SiS (space group Cmc21), +2% biaxial strain in the (010) plane / HSE06+D3(BJ) / energy relative to the unstrained cell 7.090 meV/atom / mean in-plane stress, positive in tension 2.601 GPa
AsBi₃Te₆ (space group R3m, rhombohedral) / MACE-MPA-0+D3(BJ) (machine-learned potential) (remark: without LO-TO splitting) / highest zone-center phonon 174 cm-1
TiTaMoAl (space group Pmmm) / DFT-HSE06 / computed band gap 0.00 eV
NiP (space group Cmcm, orthorhombic) / DFT-PBEsol (remark: without LO-TO splitting) / highest zone-center phonon 313 cm-1
In₂LaNiSi (space group Imm2, orthorhombic) / DFT-HSE06 / volume 21.2 Å³/atom
Rb2CaCd2O4 (space group C2/m) / DFT-PBEsol / shear modulus (Hill average) 26.50 GPa / Young's modulus (Hill average) 67.34 GPa / Poisson's ratio (Hill average) 0.270 / longitudinal speed of sound in a polycrystal 4.104 km/s / transverse speed of sound in a polycrystal 2.303 km/s
CaRu2P2 (space group I4/mmm), on the lattice of CaCo2P2 / DFT-PBEsol / lowest optical phonon at the zone centre (negative if imaginary) 163.5 cm⁻¹
Au₂MgSn (space group P4/mmm, tetragonal) / HISS (remark: without LO-TO splitting) / highest zone-center phonon 217 cm-1
AlAsIn₂P₂ (space group I-4m2, tetragonal), +1.6% biaxial strain in the (001) plane / DFT-HSE06 / computed smallest direct gap 1.683 eV
Cl₄ORu₄S₃ (space group P3m1, trigonal) / r2SCAN+rVV10 (remark: doubtful) / elastic constant C44 9.42 GPa / Poisson's ratio (Hill average) 0.302
CaClNSr (space group P6₃mc, hexagonal) / DFT-r2SCAN (remark: doubtful) / hole mass (harmonic mean over directions) 3.216 m_e
BrCl₄INa₂S (space group I4, tetragonal) / SOGGA (remark: doubtful) / hole mass (harmonic mean over directions) 0.703 m_e